DFT results

At the r²SCAN level, SnSi5Ge6 [C2, No. 5] (biaxially strained by +2% in the (010) plane) shows a directional harmonic mean hole mass ⟨1/m_h*⟩⁻¹ of 0.118 mₑ, an E(ε) − E(0) of 8.012 meV atom⁻¹ and a mean biaxial stress (tension positive) of 2.789 GPa.

At the GGA-PBEsol level, hcp copper [P63/mmc, No. 194] (biaxially strained by +1.6% in the (0001) plane) (remark: doubtful) shows a mean biaxial stress (tension positive) of 4.706 GPa.

According to HSE06@PBE, a sheet of GeSe (+1.6% uniaxial strain in its plane, at right angles to a shortest lattice vector, other dimensions held) has a calculated direct band gap of 3.123 eV.

According to GGA-PBE, MnCrSe2 [P-3m1, No. 164] (at p = 2.5 GPa) (remark: not the ground state) has an electronic DOS in a window of about ±0.2 eV centered on the Fermi energy of 0.500 states/eV per atom, a spin polarisation in the vicinity of the Fermi level of -6.44 % and a largest single-site spin moment (m_max) of 3.797 μB.

According to GGA-PBE, a sheet of ZnNiPCl (remark: doubtful) has a work function Φ of 4.75 eV.

At the B3LYP level, MgGeSn2O6 [R3, No. 146] shows a calculated band gap of 3.41 eV.

At the DFT-LDA level, ordered AlP0.75As0.25 [Amm2, No. 38] shows a mean atomic volume of 20.7 Å³/atom.

At the GGA-PBE level, PbSiGe2 [P3m1] (-1.6% biaxial strain in the (0001) plane) shows an ε_⊥ (normal to the (0001) plane) of 1.087 %.

According to GGA-PBE, WSO6 [I4/mmm, No. 139] (at p = 7.5 GPa) (remark: doubtful) has a directional harmonic mean hole mass ⟨1/m_h*⟩⁻¹ of 1.424 mₑ.

At the DFT-LDA level, ordered Al0.4Ga0.6As [R3m, No. 160] shows a calculated band gap of 0.84 eV. When Al0.4Ga0.6As (alloy, F-43m) is measured, the band gap is 1.92 eV (film, 296 K, band-edge photoluminescence peak energy, composition by AES).

At the PBE+D3 level, ordered AlSe0.75S0.25 [P3m1, No. 156] shows a mean atomic volume of 24.4 Å³/atom.

According to HSE06@PBE, AgH4SbO4 [P2/m] (on the lattice of AgH4AsO4) has a calculated direct band gap of 3.284 eV.